First-principles data

According to PBEsol, In3As2Sb [P3m1, No. 156] has a ΔEf of -0.1 eV per atom.